Relaxed structures from a DFT study of these cases:
- Zn in place of one Ti atom 1.0 Å below the Si-terminated C49-TiSi2(021) surface; axes a < c < b
- Zn in place of one Ti atom 1.3 Å below the Si-terminated C49-TiSi2(021) surface; axes a < c < b
- Zn in place of one Ti atom 4.2 Å below the Si-terminated C49-TiSi2(021) surface; axes a < c < b

They can include metastable forms, forms that only their symmetry keeps from distorting, and reference structures, such as a clean host or a free molecule. Many lattices were held, and may come from another functional. Learned potentials proposed many of the starting structures, and made any amorphous part.

A slab (48 Si, 23 Ti and 1 Zn atoms), relaxed in rev-vdW-DF2 with the first 24 atoms held:
72
Lattice="9.3262 0 0 -3.2944 8.7249 0 0 0 25.3" pbc="T T F"
Si 5.663 0.383 5.5
Si 7.674 3.291 5.5
Si 0.358 6.2 5.5
Si 3.088 2.163 5.871
Si 5.099 5.072 5.871
Si -2.217 7.98 5.871
Ti 8.273 0.728 6.526
Ti 0.958 3.636 6.526
Ti 2.968 6.545 6.526
Ti 5.544 2.615 6.798
Ti -1.771 5.523 6.798
Ti 0.239 8.431 6.798
Si 1.403 1.179 7.454
Si 3.414 4.087 7.454
Si 5.425 6.996 7.454
Si 6.144 0.051 7.824
Si 8.154 2.959 7.824
Si 0.839 5.868 7.824
Si 4.296 1.328 8.66
Si 6.307 4.237 8.66
Si -1.009 7.145 8.66
Si 9.037 0.2 9.031
Si 1.721 3.109 9.031
Si 3.732 6.017 9.031
Ti 6.913 1.672 9.694
Ti -0.405 4.578 9.707
Ti 1.606 7.484 9.693
Ti 2.178 0.648 10.01
Ti 4.184 3.549 10.01
Ti 6.195 6.464 10.008
Si 0.046 2.119 10.636
Si 2.056 5.025 10.636
Si 4.06 7.94 10.622
Si 4.786 0.988 10.996
Si 6.789 3.902 10.994
Si -0.521 6.811 10.995
Si 2.94 2.264 11.861
Si 4.955 5.164 11.854
Si -2.347 8.081 11.859
Si 7.669 1.155 12.207
Si 0.357 4.054 12.236
Si 2.358 6.963 12.208
Ti 5.547 2.595 12.862
Ti -1.769 5.525 12.863
Ti 0.259 8.435 12.864
Ti 4.837 7.406 13.083
Ti 0.801 1.582 13.157
Ti 2.82 4.507 13.154
Si 8.002 3.066 13.828
Si 0.689 5.977 13.829
Si 6.043 0.124 13.877
Si 3.44 1.918 14.19
Si 5.449 4.827 14.178
Si -1.859 7.745 14.19
Si 8.777 0.214 15.008
Si 1.596 3.183 15.015
Si 3.629 6.248 15
Si 6.239 2.136 15.423
Si 0.983 7.954 15.437
Si -1.01 4.999 15.511
Ti 2.112 0.653 15.999
Ti 4.143 3.636 15.968
Ti 6.165 6.476 15.951
Ti -0.547 2.46 16.289
Ti 1.526 5.438 16.29
Si 4.459 1.247 17.049
Si 6.666 3.925 17.017
Si -0.54 6.903 17.026
Si 1.873 3.013 17.335
Si 3.92 6.342 17.309
Si 5.719 8.621 17.332
Zn 6.58 0.257 17.535

A slab (48 Si, 23 Ti and 1 Zn atoms), relaxed in rev-vdW-DF2 with the first 24 atoms held:
72
Lattice="9.3262 0 0 -3.2944 8.7249 0 0 0 25.3" pbc="T T F"
Si 5.663 0.383 5.5
Si 7.674 3.291 5.5
Si 0.358 6.2 5.5
Si 3.088 2.163 5.871
Si 5.099 5.072 5.871
Si -2.217 7.98 5.871
Ti 8.273 0.728 6.526
Ti 0.958 3.636 6.526
Ti 2.968 6.545 6.526
Ti 5.544 2.615 6.798
Ti -1.771 5.523 6.798
Ti 0.239 8.431 6.798
Si 1.403 1.179 7.454
Si 3.414 4.087 7.454
Si 5.425 6.996 7.454
Si 6.144 0.051 7.824
Si 8.154 2.959 7.824
Si 0.839 5.868 7.824
Si 4.296 1.328 8.66
Si 6.307 4.237 8.66
Si -1.009 7.145 8.66
Si 9.037 0.2 9.031
Si 1.721 3.109 9.031
Si 3.732 6.017 9.031
Ti 6.912 1.673 9.696
Ti -0.403 4.578 9.705
Ti 1.606 7.483 9.693
Ti 2.175 0.646 10.012
Ti 4.185 3.55 10.01
Ti 6.195 6.467 10.008
Si 0.046 2.119 10.633
Si 2.06 5.026 10.632
Si 4.059 7.939 10.623
Si 4.784 0.982 10.996
Si 6.793 3.909 10.992
Si -0.522 6.81 10.997
Si 2.939 2.26 11.859
Si 4.96 5.17 11.856
Si -2.345 8.075 11.872
Si 7.673 1.154 12.205
Si 0.36 4.057 12.229
Si 2.356 6.958 12.207
Ti 5.551 2.602 12.844
Ti -1.773 5.533 12.866
Ti 0.259 8.422 12.873
Ti 2.825 4.508 13.147
Ti 4.834 7.406 13.1
Ti 0.799 1.58 13.158
Si 8.012 3.084 13.806
Si 0.683 5.967 13.828
Si 6.047 0.119 13.861
Si 3.457 1.899 14.178
Si 5.442 4.843 14.185
Si -1.875 7.75 14.218
Si 8.755 0.23 15.031
Si 1.621 3.169 15
Si 3.61 6.237 15.015
Si 6.265 2.148 15.351
Si -1.046 5.016 15.531
Si 1.035 7.914 15.458
Ti 4.145 3.593 15.94
Ti 2.165 0.663 16.017
Ti 6.108 6.503 16.018
Ti -0.517 2.501 16.251
Ti 1.509 5.402 16.296
Si 4.62 1.168 16.989
Si 6.632 3.89 17.012
Si -0.542 6.909 17.028
Si 9.15 0.015 17.337
Si 1.881 3.009 17.321
Si 3.825 6.121 17.314
Zn 6.903 0.971 17.72

A slab (48 Si, 23 Ti and 1 Zn atoms), relaxed in rev-vdW-DF2 with the first 24 atoms held:
72
Lattice="9.3262 0 0 -3.2944 8.7249 0 0 0 25.3" pbc="T T F"
Si 5.663 0.383 5.5
Si 7.674 3.291 5.5
Si 0.358 6.2 5.5
Si 3.088 2.163 5.871
Si 5.099 5.072 5.871
Si -2.217 7.98 5.871
Ti 8.273 0.728 6.526
Ti 0.958 3.636 6.526
Ti 2.968 6.545 6.526
Ti 5.544 2.615 6.798
Ti -1.771 5.523 6.798
Ti 0.239 8.431 6.798
Si 1.403 1.179 7.454
Si 3.414 4.087 7.454
Si 5.425 6.996 7.454
Si 6.144 0.051 7.824
Si 8.154 2.959 7.824
Si 0.839 5.868 7.824
Si 4.296 1.328 8.66
Si 6.307 4.237 8.66
Si -1.009 7.145 8.66
Si 9.037 0.2 9.031
Si 1.721 3.109 9.031
Si 3.732 6.017 9.031
Ti 6.91 1.664 9.697
Ti -0.406 4.579 9.695
Ti 1.611 7.489 9.697
Ti 2.171 0.643 10.002
Ti 4.187 3.558 10.002
Ti 6.197 6.462 10.02
Si 0.047 2.108 10.629
Si 2.065 5.028 10.629
Si 4.081 7.924 10.64
Si 4.78 0.994 10.994
Si 6.781 3.895 10.98
Si -0.522 6.822 10.98
Si 2.941 2.264 11.847
Si 4.99 5.139 11.93
Si -2.318 8.058 11.931
Si 7.669 1.136 12.225
Si 0.35 4.056 12.204
Si 2.373 6.965 12.225
Ti 5.535 2.622 12.847
Ti -1.774 5.525 12.81
Ti 0.229 8.436 12.847
Ti 0.8 1.6 13.127
Ti 2.807 4.502 13.127
Ti 4.848 7.395 13.17
Si 6.015 0.14 13.828
Si 7.99 3.059 13.775
Si 0.689 5.986 13.775
Si 3.463 1.903 14.168
Si 5.616 4.847 14.349
Si -1.824 7.575 14.35
Si 1.607 3.187 14.978
Si 9.002 0.249 15.058
Si 3.674 6.033 15.054
Si -1.108 5.066 15.346
Si 6.272 2.079 15.448
Si 1 7.939 15.448
Ti 2.174 0.738 15.99
Ti 4.097 3.521 15.989
Ti -0.584 2.615 16.209
Ti 1.373 5.437 16.21
Ti 3.553 8.29 16.307
Si 4.731 1.027 17.033
Si 6.612 4.039 16.962
Si -0.703 6.926 16.967
Si 1.778 3.067 17.313
Zn 6.04 6.589 17.33
Si -0.075 0.386 17.417
Si 3.651 5.753 17.411

A slab (48 Si, 23 Ti and 1 Zn atoms), relaxed in rev-vdW-DF2 with the first 24 atoms held:
72
Lattice="9.3262 0 0 -3.2944 8.7249 0 0 0 25.3" pbc="T T F"
Si 5.663 0.383 5.5
Si 7.674 3.291 5.5
Si 0.358 6.2 5.5
Si 3.088 2.163 5.871
Si 5.099 5.072 5.871
Si -2.217 7.98 5.871
Ti 8.273 0.728 6.526
Ti 0.958 3.636 6.526
Ti 2.968 6.545 6.526
Ti 5.544 2.615 6.798
Ti -1.771 5.523 6.798
Ti 0.239 8.431 6.798
Si 1.403 1.179 7.454
Si 3.414 4.087 7.454
Si 5.425 6.996 7.454
Si 6.144 0.051 7.824
Si 8.154 2.959 7.824
Si 0.839 5.868 7.824
Si 4.296 1.328 8.66
Si 6.307 4.237 8.66
Si -1.009 7.145 8.66
Si 9.037 0.2 9.031
Si 1.721 3.109 9.031
Si 3.732 6.017 9.031
Ti 6.925 1.651 9.716
Ti -0.418 4.587 9.698
Ti 1.628 7.48 9.716
Ti 2.179 0.646 10.011
Ti 4.187 3.55 10.011
Ti 6.195 6.463 9.996
Si 0.053 2.128 10.63
Si 2.049 5.015 10.63
Si 4.103 7.909 10.662
Si 4.768 1.002 10.98
Si 6.762 3.913 10.992
Si -0.545 6.833 10.992
Si 2.958 2.253 11.878
Si 4.936 5.234 11.882
Si -2.425 8.075 11.883
Si 7.675 1.181 12.226
Si 0.327 4.072 12.227
Si 2.333 6.944 12.226
Ti 5.554 2.599 12.858
Ti -1.793 5.538 12.853
Ti 0.258 8.428 12.858
Ti 0.813 1.615 13.138
Ti 2.798 4.486 13.139
Zn 4.691 7.502 13.477
Si 7.99 3.08 13.841
Si 0.668 5.979 13.842
Si 5.914 0.21 13.867
Si 3.479 1.893 14.23
Si 5.484 4.777 14.222
Si -1.805 7.723 14.223
Si 1.623 3.176 15.033
Si 9.003 0.341 15.081
Si 3.588 6 15.082
Si 6.291 2.129 15.529
Si -1.063 5.033 15.478
Si 0.958 7.904 15.528
Ti 6.112 6.521 16.004
Ti 2.127 0.697 16.051
Ti 4.12 3.582 16.051
Ti -0.544 2.568 16.313
Ti 1.427 5.418 16.314
Ti 3.495 8.33 16.278
Si 4.706 1.045 17.064
Si 6.669 4.018 17.064
Si -0.677 6.882 17.063
Si 9.172 0.148 17.387
Si 1.837 3.028 17.362
Si 3.83 5.91 17.388

A slab (48 Si, 23 Ti and 1 Zn atoms), relaxed in rev-vdW-DF2 with the first 24 atoms held:
72
Lattice="9.3262 0 0 -3.2944 8.7249 0 0 0 25.3" pbc="T T F"
Si 5.663 0.383 5.5
Si 7.674 3.291 5.5
Si 0.358 6.2 5.5
Si 3.088 2.163 5.871
Si 5.099 5.072 5.871
Si -2.217 7.98 5.871
Ti 8.273 0.728 6.526
Ti 0.958 3.636 6.526
Ti 2.968 6.545 6.526
Ti 5.544 2.615 6.798
Ti -1.771 5.523 6.798
Ti 0.239 8.431 6.798
Si 1.403 1.179 7.454
Si 3.414 4.087 7.454
Si 5.425 6.996 7.454
Si 6.144 0.051 7.824
Si 8.154 2.959 7.824
Si 0.839 5.868 7.824
Si 4.296 1.328 8.66
Si 6.307 4.237 8.66
Si -1.009 7.145 8.66
Si 9.037 0.2 9.031
Si 1.721 3.109 9.031
Si 3.732 6.017 9.031
Ti 6.884 1.685 9.682
Ti -0.429 4.598 9.682
Ti 1.61 7.484 9.668
Ti 2.177 0.644 9.992
Ti 4.171 3.554 9.995
Ti 6.19 6.476 9.995
Si 0.038 2.123 10.619
Si 2.045 5.031 10.608
Si 4.058 7.943 10.608
Si 6.761 3.923 10.98
Si 4.742 0.898 11.051
Si -0.449 6.88 11.051
Si 4.906 5.205 11.814
Si 2.964 2.2 11.904
Si -2.296 8.084 11.903
Si 7.654 1.16 12.187
Si 0.335 4.062 12.187
Si 2.235 7.052 12.206
Ti 5.51 2.64 12.829
Ti -1.807 5.546 12.828
Ti 0.782 1.608 13.135
Ti 2.795 4.521 13.097
Ti 4.8 7.422 13.097
Si 5.972 0.205 13.764
Si 7.989 3.073 13.768
Si 0.634 5.974 13.763
Si 3.473 1.737 14.202
Si 5.41 4.857 14.151
Si -1.684 7.771 14.201
Si 8.944 0.236 14.971
Si 1.655 3.182 14.97
Si 3.549 6.144 14.963
Zn 0.841 8.015 15.15
Si 6.293 2.148 15.429
Si -1.07 4.988 15.429
Ti 4.107 3.646 15.978
Ti 6.083 6.504 15.979
Ti 2.029 0.746 16.085
Ti -0.553 2.533 16.241
Ti 1.423 5.476 16.227
Ti 3.422 8.368 16.23
Si 4.562 1.264 16.894
Si -0.848 6.919 16.891
Si 6.668 3.988 17.003
Si 9.042 0.137 17.301
Si 1.783 3.126 17.3
Si 3.855 5.931 17.285
Si 1.175 7.789 17.722
